First-principles data

formula  symmetry  method  volume [Å³/atom]
SrCd5Se6  C2/m  DFT (r2SCAN)  24